DFT results

GGA-PBEsol gives a sheet of BiSbTe3 a theoretical widest DOS gap near the Fermi level EF of 0.774 eV and a theoretical HOMO-LUMO gap of 0.774 eV.
GGA-PBE predicts that CInNbSc (space group No. 186) has an a-axis lattice constant of 3.249 Å, a cell length c of 14.86 Å, a mass per unit volume of 6.472 g cm⁻³, an average nearest-neighbor distance ⟨dNN⟩ of 2.435 Å and a minimum nearest-neighbour distance of 2.189 Å.
GGA-PBE gives a neutral vacancy on the arsenic sublattice (V_As) (next to 4 In) in AsGaInSb (space group No. 156) (periodic cell with 36 atoms) an average outward breathing displacement of the defect's nearest neighbours of -0.362 Å and a maximum atomic displacement in the host lattice of 0.434 Å.
GGA-PBE predicts that CsCl-type CsI (110) (space group No. 221) (slab thickness = 16.5 Å) has a theoretical band gap of 3.36 eV. As measured, bulk CsI (Pm-3m) has a band gap of 6.4 eV (host lattice of activated phosphor).
GGA-PBEsol gives Sb substituting for Si in SnSiO4 (space group Cmmm) (1 in 4) a substitution energy E_sub of 4.53 eV.
PET-OMat-S (machine-learned potential) predicts that B2CoNi (010) (space group No. 26) (slab thickness = 11.7 Å) has a surface energy per unit area of 2.15 J/m².
r²SCAN predicts that Ni3Sn (100) (space group No. 59) (slab thickness = 10.5 Å) (remark: doubtful) has an electronic density of states near the Fermi level (within about 0.2 eV) of 0.901 states/eV per atom.
GGA-PBEsol predicts that GeSi3W2 (010) (space group No. 38) (slab thickness = 9.1 Å) has a surface energy per unit area of 2.34 J/m².